## IrAl [Pm-3m], Ti migration by the vacancy mechanism, on Ir's site, paired with a vacancy of Ir
r2SCAN results
remark: not checked against measurements; the ideal crystal is unstable in this method; an upper bound; activation energies built on it missed their lab check
3D migration barrier: 5.02 eV
E_saddle,max (solute hops) − E_min (solute–vacancy pair): 2.54 eV